DFT results

Calculations on RbK5Br6 in C2/m with r2SCAN+rVV10 yield a compression modulus of 17 GPa.